Computed values

Within DFT-HSE06, a freestanding 2H-phase MoS2 monolayer with one Mo atom replaced by S under 2% in-plane biaxial tension (remark: such values missed their lab check) is found to have a transition level above valence band (0/-1) of 1.40 eV, a transition level below conduction band (0/-1) of 0.35 eV and a transition level relative to the vacuum level (0/-1) of -4.88 eV.
The Sn-vacancy pair (SnGa–VO) in indium gallium zinc oxide (space group No. 10) (cation-ordered structure, O site coordinated by 2 Ga + 2 Zn, average distance 1.99 Å, total magnetic moment 0 μB for q = +3 and 1 μB for q = +2, metastable configuration for q = +3) was studied in DFT-HSE06 (remark: one charge is never the lowest (negative U); the pair isn't bound at some charges), where its transition level above valence band (+3/+2) equals 0.93 eV and its transition level below conduction band (+3/+2) equals 2.09 eV.
An Au interstitial defect (Au_i) in diamond cubic elemental silicon (total magnetization (μB): 1 for q = 0, 0 for q = -1, metastable minimum for q = -1) was studied in DFT-HSE06 (remark: one charge is never the lowest (negative U)), where its transition level above valence band (0/-1) equals 1.14 eV and its transition level below conduction band (0/-1) equals 0.00 eV.
Br replacing O (BrO) in alpha-aluminum(III) oxide (total magnetization (μB): 1 for q = +2, 0 for q = +1, metastable minimum for q = +2) was studied in HISS (remark: one charge is never the lowest (negative U); this method missed its lab check), where its transition level above valence band (+2/+1) equals 0.75 eV and its transition level below conduction band (+2/+1) equals 8.69 eV.